Calculated properties

The (11-20) surface of CdHgSSe [P3m1] (8.5 Å film) was studied in LDA, where its E_vac − E_CBM equals 4.43 eV. A sheet of InSiS3 was studied in PBEsol, where its E_vac − E_CBM equals 4.40 eV. Within PBEsol, the (100) face of cesium rhenium oxide Cs3ReO4 [I-42m, tetragonal] (10.1 Å slab) is found to have an E_vac − E_CBM of 2.25 eV. Within HSE06+D3, a sheet of ordered W0.5Mo0.5STe [P2/m, monoclinic] (2L) is found to have an E_vac − E_CBM of 4.72 eV. The (010) face of strontium lanthanum copper selenide SrLaCuSe3 [P21/m, monoclinic] (8.2 Å slab) was studied in PBEsol, where its E_vac − E_CBM equals 3.05 eV. A sheet of ordered Hf0.5Zr0.5S1.5Se0.5 [C2/m, monoclinic] (1 ML) was studied in WC, where its E_vac − E_CBM equals 5.29 eV. A sheet of ZrPtSSe3 [Cm, monoclinic] (1 ML) was studied in MS-PBEl (remark: doubtful), where its E_vac − E_CBM equals 4.53 eV. Within optB88-vdW, the (11-20) face of Y2SSeH2 [P-3m1, trigonal] (3.8 Å slab) is found to have an E_vac − E_CBM of 4.56 eV. Within r2SCAN+D3(BJ), a sheet of Mo2SSe2Te [C2/m] (2 layers) is found to have an E_vac − E_CBM of 4.62 eV. The (100) face of sodium silver chloride NaAg4Cl5 [I4/mmm, tetragonal] (5.8 Å slab) was studied in PBEsol (remark: doubtful: the cells may differ in a second way, such as a distortion that only some of them made, so their differences needn't come from the stated change), where its E_vac − E_CBM equals 4.20 eV. The (11-20) surface of HgZnSSe [R3m] (8.1 Å film) was studied in LDA, where its E_vac − E_CBM equals 4.76 eV. The (11-20) surface of K2Na2HgAs2 [R-3m] (10.6 Å film) was studied in LDA, where its E_vac − E_CBM equals 2.92 eV. The (100) face of potassium indium telluride KInTe2 [I4/mcm, tetragonal] (4.3 Å slab) was studied in MGGAC, where its E_vac − E_CBM equals 3.09 eV. Within PBEsol, the (010) face of Al2SSe2 [Imm2, orthorhombic] (11.3 Å slab) is found to have an E_vac − E_CBM of 3.99 eV. Within TASK, the (10-10) face of magnesium cadmium selenide MgCd2Se3 [P-3m1, trigonal] (10.3 Å slab) is found to have an E_vac − E_CBM of 3.65 eV. Within r2SCAN, the (010) face of magnesium lead tin selenide MgPb2SnSe4 [C2/m, monoclinic] (10.4 Å slab) is found to have an E_vac − E_CBM of 4.06 eV. A sheet of ScSbSeTe2 was studied in LDA, where its E_vac − E_CBM equals 4.58 eV. Within r2SCAN+D4, the (100) face of ordered GaP0.6As0.4 [Imm2, orthorhombic] (5.9 Å slab) is found to have an E_vac − E_CBM of 4.85 eV. A sheet of ordered W0.5Mo0.5S1.5Se0.5 was studied in r2SCAN (remark: doubtful), where its E_vac − E_CBM equals 3.97 eV. Within MS-B86bl, the (110) face of indium titanium oxide In2Ti2O7 [C2/m, monoclinic] (15.6 Å slab) is found to have an E_vac − E_CBM of 3.73 eV. The (010) face of strontium tin selenide Sr5SnSe6 [C2/m, monoclinic] (19.6 Å slab) was studied in TM, where its E_vac − E_CBM equals 1.79 eV. The (010) face of ordered Ga0.5Al0.5BP2 [Cm, monoclinic] (7.0 Å slab) was studied in BEEF-vdW, where its E_vac − E_CBM equals 4.90 eV. A sheet of alpha-ZrNCl [Pmmn] (3 layers) was studied in HSE06+D3(BJ), where its E_vac − E_CBM equals 4.28 eV. The (100) surface of Sr2MnO3Cl [P4/nmm] (7.7 Å film) was studied in LDA, where its E_vac − E_CBM equals 3.29 eV. Within r2SCAN+SOC, the (100) face of Cs2PbF2Cl2 [I4/mmm, tetragonal] (7.3 Å slab) is found to have an E_vac − E_CBM of 2.01 eV. Within HSEsol, a (010) film of Cd4ZnS5 (about 10 Å thick ({110} on the underlying cubic axes), with O for the outermost S) is found to have an E_vac − E_CBM of 4.12 eV. The (001) face of ordered Ge0.6Si0.4 [I41/amd, tetragonal] (H-terminated 13.9 Å slab) was studied in r2SCAN, where its E_vac − E_CBM equals 3.70 eV. The (11-20) face of rubidium magnesium chromium bromide RbMgCrBr6 [P312, trigonal] (10.0 Å slab) was studied in HISS, where its E_vac − E_CBM equals 5.00 eV. Within r2SCAN+rVV10, a sheet of W2SeTe3 [Cm] (3 layers) (remark: doubtful) is found to have an E_vac − E_CBM of 3.56 eV. An iodine-on-bromine substitution (next to 2 Lu) in a sheet of LuScS2Br2 (1 of 12 replaced) was studied in PBEsol (remark: doubtful), where its E_vac − E_CBM equals 4.55 eV. A sheet of CaZnAsCl [R-3m] (1 layer) was studied in r2SCAN+D3(BJ), where its E_vac − E_CBM equals 3.67 eV. A neutral Se vacancy (site 4 of 5) in a sheet of Ga6Se5S (36-atom cell) was studied in r2SCAN, where its E_vac − E_CBM equals 4.61 eV.